Simulation summary

Calculations on Bi4SrO6Br2 (I4/mmm) with HSE06+D3(BJ) (remark: without LO-TO splitting) yield a highest optical phonon frequency at Γ of 532 1/cm.
Calculations on TaAs2 (C2/m) (+1% biaxial strain in the (001) plane) with DFT-HSE06 yield a calculated band gap Eg of 0.00 eV.